Calculated properties

| crystal | symmetry | theory | net spin moment [Bohr magnetons per atom] |
|---|---|---|---|
| orthorhombic K₂Te₅ | Cmce | r²SCAN+rVV10 | 0.0 |
| orthorhombic MnAl₆ | Cmcm | r²SCAN | 0.0 |
| Li3VS4 | I-42m | GGA-PBE | 0.0 |
| rhombohedral AlCr₃O₆ | R3 | r²SCAN+U | 0.3 |
| orthorhombic AgTe₃I | Pma2 | r²SCAN+rVV10 | 0.0 |
| tetragonal CsGdTe₄ | P4/nbm | r²SCAN | 0.0 |
| monoclinic KSbS₂ | C2/c | HSE | 0.0 |
| LiRuGe | Cmcm | r²SCAN | 0.0 |
| AgBa2O3 | Immm | HSE | 0.0 |
| cubic VFeSb | - | GGA-PBE | 0.0 |
| tetragonal La₅Re₂N₉ | I4/mmm | r²SCAN | 0.0 |
| tetragonal Ta₅MoB₄ | P4/m | GGA-PBE | 0.0 |